[r²SCAN] Ta-Ni compound TaNi [Pmma], (110) surface plane: E_vac − EF = 4.2 eV